Calculated properties

r2SCAN+rVV10 predicts that the initially bare (10-10) surface of GaN after replacing 1.0 N per nm² with 3 F each (0.99 nm² slab cell) (remark: from a provisional projection) has an arithmetic mean of the F-Ga ICOHP over added F atoms bonded to 1 Ga of -7.25 eV and an average F–Ga ICOBI of added F atoms coordinated to 1 Ga of 0.69.
harmonic transition-state theory on optB88-vdW//rev-vdW-DF2 predicts that CH2CH* dissociation to CH2C* + H* at the (100) surface of rhodium (remark: the same calculation in rev-vdW-DF2 missed its lab check on barriers) has a log10 of the rate constant of the forward reaction in s⁻¹ at 200 °C of 8.9, a log10 of the rate constant of the forward reaction in s⁻¹ at 300 °C of 9.8, a log10 of the rate constant of the forward reaction in s⁻¹ at 400 °C of 10.3 and a log10 of the reverse reaction rate per site in s⁻¹ at unit coverages and 300 °C of 5.8.
r2SCAN gives Se on S's site next to interstitial H in 2H-MoS2 [P63/mmc] (2H polytype, at the measured lattice, charge +1, atom: Se with 3 Mo at 2.53 Å and 7 S at 3.08 to 3.20 Å, part of the defect) a Se Bader charge q (ground state) of -0.39 e.
DD-PBE0 on HSE06 geometries gives Ge on Si's site next to S on Si's site in diamond cubic Si [Fd-3m] (charge +1, spin 1/2, about C3v symmetry, nucleus: Ge with 3 Si at 2.36 Å, part of the defect and with the most spin) a spin-up minus spin-down electron count in the atom's Voronoi cell of 0.294 electrons.
HSE06 predicts that interstitial oxygen near the interfaces of SiO2 with the two polar faces of 4H-SiC (model 3) (5.6 Å into the 4H-SiC from interface 1, the Si face, (0001), of 4H-SiC against SiO2, bonded to 1 C + 2 Si at charge +2, bonded to 4 Si at charge -2, Fermi level at the VBM of 4H-SiC, against O2 molecules) (remark: one site in one model; a charge may be bound only by the small cell; not checked against measurements) has a formation energy (q = -1) of 4.53 eV.
ωB97M-V/SMD//B3LYP-D4 predicts that the initial transition state for cleaving the Si-Si bond of Si(SiH3)(OH)2-SiH3 (cluster model of Si) with aqueous F⁻ (2 further explicit waters, etchant at 1 mol/L, associative path; at this point: Si-F forms) has a Wiberg bond index (WBI) for the Si-Si bond to the departing group of 0.93, an IAO charge on the central Si atom of 1.09 e, a net atomic charge of the leaving Si from IAO population analysis of 0.34 e and a Si-F WBO (bond being formed) of 0.15.
rev-vdW-DF2 predicts that the reaction SiH4* → SiH3* + H* on Si-terminated CoSi2(111) precovered with 2.7 Me-amd per nm² (1.49 nm² cell, Me-amd: N,N'-dimethylacetamidinate) (remark: this method missed its lab check on clean surfaces' barriers; the layer rearranges into a lower form than its reference; the layer has a lower arrangement that the search missed; counts from the reactant's rearranged layer) has an intrinsic activation energy of the surface step, from the adsorbed reactant of 0.77 eV and an E_a,rev (from separately adsorbed products) of 1.75 eV.
r2SCAN gives vacancy-mediated vanadium diffusion in AlOs [Pm-3m, no. 221] (solute V substituted for Os plus an Os vacancy as the starting pair, whose minimum-energy configuration has V on the Al site, rich conditions bounded by the pure elements or by vacancies forming spontaneously, ignoring competing phases) (remark: this method missed its lab check; an upper bound; diffusion in real samples may be far faster) a diffusion activation energy at the equilibrium vacancy concentration under Os-rich conditions of 3.69 eV and a diffusion activation energy at the equilibrium vacancy concentration under Al-rich conditions of 2.80 eV.
r2SCAN+rVV10//rev-vdW-DF2 predicts that acac dissociation from adsorbed Ir(acac)(CO)2 into Ir(CO)2* + acac* on Al-precovered Ir(111) (11.2 Al/nm²) (1.61 nm² cell, acac: acetylacetonate) (remark: the same calculation in rev-vdW-DF2 missed its lab check on clean surfaces' barriers; the surface itself rearranges; the layer rearranges into a higher form than its reference, and a lower one may exist; the search may have missed a lower arrangement of the layer; no saddle was found on the path) has an E_max(proposed path) − E(gas-phase reactant) of -4.30 eV.
optB88-vdW//rev-vdW-DF2 gives AlCpCl2(ads) → AlCpCl(ads) + Cl(ads) on Al/Co-terminated CoAl (110) (remark: the same calculation in rev-vdW-DF2 missed its lab check; an adsorbate's ring lies on the surface, and has nearly left its metal) an intrinsic activation energy of the surface step, from the adsorbed reactant of 0.10 eV.
ωB97M-V/SMD//B3LYP-D4 gives intermediate IM2 in the attack of HF on SiF3-OSiH3 (a molecular model of SiO2) leading to Si–O cleavage in water (2 further explicit waters, etchant at 1 mol/L, associative path; at this point: adduct) a Wiberg bond index (WBI) for the Si-O bond to the departing group of 0.41, an IAO charge on the central Si atom of 2.01 e and a net atomic charge of the leaving O from IAO population analysis of -0.84 e.
RPBE on r2SCAN geometries gives interstitial W in amorphous Ni55W45 (largest interstitial voids as initial sites, relaxed, arithmetic mean over sites) (remark: the same calculation in r2SCAN missed its lab check; a learned potential made the glass; single hops understate the barrier to diffusion) a lowest barrier for a single hop of 1.79 eV.
r2SCAN gives an O atom (neighbours Ga at 2.04 Å (which has 5 O), In at 2.14 Å (5 O), In at 2.26 Å (6 O), In at 2.26 Å (5 O); 2.24 Å from the defect) at an O vacancy (charge +2; the missing O was bonded to 3 In and 1 Ga; nearest metals In at 2.3 Å, In at 2.3 Å, Ga at 2.5 Å, In at 2.9 Å and Ga at 3.6 Å) in indium gallium oxide (amorphous, 1 In per 2 Ga) (remark: such values missed their lab check; a learned potential made the glass; includes a lasting rearrangement of the glass) a nuclear quadrupole coupling constant C_Q of ¹⁷O of 1.67 MHz and an electric field gradient asymmetry parameter of 0.64.
r2SCAN predicts that Al3Ir [P63/mmc, no. 194] (Na3As-type, uniaxial tension along [10-10], other stress components relaxed) has a strain energy at 13.1% tensile strain of 84.7 meV atom⁻¹, a strain energy at 13.4% tensile strain of 87.5 meV atom⁻¹, a strain energy at 13.8% tensile strain of 90.1 meV atom⁻¹ and a strain energy at 15% tensile strain of 96.7 meV atom⁻¹.
PBEsol on rescaled r2SCAN geometries gives a free-standing 0.57 nm thick (001) film of tantalum phosphide [I41md, no. 109] (4 atomic layers thick, inequivalent surfaces, Ta-terminated top covered by an ordered hydrogen overlayer at 9 atoms nm⁻², T = 300 K, current ∥ the more conductive in-plane ⟨100⟩ axis) (remark: not checked against measurements; the relaxation wasn't fully converged; functionals differ widely on its moments) a Sharvin conductance per width G_Sh/W at a Fermi-level offset of -0.2 eV of 4.91 G₀/nm, a Sharvin conductance per width G_Sh/W at a Fermi-level offset of -0.1 eV of 5.15 G₀/nm, a Sharvin conductance per width G_Sh/W at a Fermi-level offset of +0.1 eV of 4.05 G₀/nm and a Sharvin conductance per width G_Sh/W at a Fermi-level offset of +0.2 eV of 3.13 G₀/nm.
rev-vdW-DF2 gives BH2 adsorbed on Br-precovered Mo(321) with 7.2 Br atoms per nm² (slab cell with a surface area of 1.11 nm²) (remark: this method missed its lab check on clean surfaces) a formation energy ΔE_f with respect to gaseous BH3 and H2 of -2.17 eV and a change in adsorption energy relative to the clean surface (positive = weaker binding) of 0.58 eV.